Computed values

substitutional C at the Cl site in a freestanding β-ZrNCl monolayer
functional: dielectric-dependent range-separated hybrid r2SCAN
remark: such values missed their lab check
trap level Et − Ev (0/-): 3.41 eV
trap depth Ec − Et (0/-): 0.47 eV
position of the 0/-1 defect transition level relative to E_vac: -4.56 eV
trap level Et − Ev (-/2-): 4.06 eV
trap depth Ec − Et (-/2-): -0.18 eV
position of the -1/-2 defect transition level relative to E_vac: -3.91 eV

greenockite (cadmium monosulfide), interstitial N (N(i))
functional: HSE06 hybrid DFT
remark: a lower state may be missing; a charge may not be stable; this method missed its lab check
trap level Et − Ev (2+/+): 0.09 eV
trap depth Ec − Et (2+/+): 2.13 eV

interstitial O in amorphous In-Zn oxide (In:Zn = 2:1), at a site where it rests at charge 0 as a peroxide ion, with O bonded to Zn at 2.03 Å, In at 2.18 Å, Zn at 2.44 Å, and O bonded to Zn at 2.09 Å, In at 2.28 Å, In at 2.56 Å
functional: r2SCAN meta-GGA
remark: a learned potential made the glass; not checked against measurements, and a related check on crystals missed; one site in one model
trap level Et − Ev (0/2-): 0.66 eV

zinc-blende aluminium arsenide, interstitial F (F(i))
functional: HSE06 hybrid DFT
remark: a lower state may be missing; this method missed its lab check
trap level Et − Ev (+/-): 0.45 eV
trap depth Ec − Et (+/-): 1.64 eV

beta-trisilicon tetranitride in P63/m, Cd incorporated on the Si sublattice (Cd(Si)), spin-polarized, total moment 1 μB at charge state +1 and 2 μB at charge state 0
functional: r2SCAN meta-GGA
remark: the spin is unsure; one charge would lose its carrier to a band; this method missed its lab check
trap level Et − Ev (+/0): -0.66 eV
trap depth Ec − Et (+/0): 5.65 eV

wurtzite GaN in P63mc, Co on Ga's site, in its lowest form at each charge
functional: DD-r2SCAN
remark: not checked against measurements
trap level Et − Ev (+/0): 0.38 eV
pressure derivative of the (+1/0) level position above the valence-band maximum: 1 meV/GPa
d(EC − ET)/dp, +1/0 level: 37 meV/GPa

disilicon dinitride oxide (Si2ON2) in Cmc21, interstitial W (W(i))
functional: HSE06 hybrid DFT
remark: a lower state may be missing; spin-orbit coupling matters here, and is left out; less sure for a partly filled d or f shell; the host's gap may be too narrow; this method missed its lab check
trap level Et − Ev (3+/2+): 1.43 eV
trap depth Ec − Et (3+/2+): 5.16 eV
trap level Et − Ev (0/-): 4.19 eV
trap depth Ec − Et (0/-): 2.41 eV

interstitial N inside the layer in free-standing monolayer 2H-MoSe2
functional: r2SCAN+rVV10
remark: the same atoms are lower as another defect; such values missed their lab check
trap level Et − Ev (+/0): 0.14 eV
trap depth Ec − Et (+/0): 1.43 eV
position of the +1/0 defect transition level relative to E_vac: -5.44 eV
trap level Et − Ev (0/-): 1.80 eV
trap depth Ec − Et (0/-): -0.23 eV
position of the 0/-1 defect transition level relative to E_vac: -3.78 eV

freestanding 2H-phase MoTe2 monolayer with two neighboring Te vacancies in the same Te plane
functional: rev-vdW-DF2
remark: its spin or shape changed in this method; such values missed their lab check
trap level Et − Ev (0/-): 0.87 eV
trap depth Ec − Et (0/-): 0.24 eV
position of the 0/-1 defect transition level relative to E_vac: -4.21 eV
trap level Et − Ev (-/2-): 1.40 eV
trap depth Ec − Et (-/2-): -0.29 eV
position of the -1/-2 defect transition level relative to E_vac: -3.68 eV

tetragonal barium metatitanate in P4mm, W incorporated on the Ba sublattice (W(Ba))
functional: G0W0@r2SCAN + r2SCAN relaxation energies
remark: the perfect host is probably unstable at 0 K; spin-orbit coupling matters here, and is left out; less sure for a partly filled d or f shell; a charge may not be stable; the host's gap is unsure; not converged with the cell's size; not checked against measurements
trap level Et − Ev (4+/3+): 2.24 eV

diamond-cubic Ge in Fd-3m, N on Ge's site next to interstitial O, in its lowest form at each charge
functional: HSE06 hybrid DFT
trap level Et − Ev (0/-): 0.34 eV
pressure derivative of the (0/-1) level position above the valence-band maximum: -7 meV/GPa
d(EC − ET)/dp, 0/-1 level: 58 meV/GPa

4H-carborundum, As–F defect pair (As(Si)–F(C)), most favourable atomic arrangement for each defect charge
functional: r2SCAN meta-GGA
remark: not checked against measurements
trap level Et − Ev (+/0): 2.15 eV
pressure derivative of the (+1/0) level position above the valence-band maximum: 1 meV/GPa
d(EC − ET)/dp, +1/0 level: 1 meV/GPa

ScAl7N8 in Cm, interstitial Si, an ordered alloy
functional: HSE06 hybrid DFT
remark: a lower state may be missing; the guest may have taken a host atom's site; a charge may not be stable; the host's gap may be too narrow; this method missed its lab check
trap level Et − Ev (4+/3+): 2.42 eV
trap depth Ec − Et (4+/3+): 2.95 eV
trap level Et − Ev (3+/2+): 2.62 eV
trap depth Ec − Et (3+/2+): 2.75 eV

indium gallium zinc oxide (InGaZnO4) in P2/m, Si–vacancy defect pair (Si(Ga)–V(O)), ordered cation arrangement, at the O site with 1 Ga and 3 In nearest neighbours, mean distance 2.15 Å, net magnetization 1 μB in charge state +2 and 0 μB in charge state +1, metastable structure in charge state +1
functional: HSE06 hybrid DFT
remark: one charge is never the lowest (negative U); the pair isn't bound at some charges
trap level Et − Ev (2+/+): 2.67 eV
trap depth Ec − Et (2+/+): 0.35 eV

zinc-blende SiGe in F-43m, Ga on Si's site next to a vacancy of Si, an ordered alloy, net spin 0 μB at charge -1 and 1 μB at charge -2
functional: HSE06 hybrid DFT
remark: the same atoms are lower as another defect; the spin is unsure; the pair isn't bound at some charges
trap level Et − Ev (-/2-): 0.69 eV
trap depth Ec − Et (-/2-): 0.41 eV

baddeleyite-type hafnium(IV) oxide, interstitial C (C(i)), total spin moment of 1 μB in the -3 charge state and 0 μB in the -4 charge state, with a metastable structure in the -4 charge state
functional: DD-r2SCAN
remark: one charge is never the lowest (negative U); the same atoms are lower as another defect
trap level Et − Ev (3-/4-): 5.03 eV
trap depth Ec − Et (3-/4-): 1.55 eV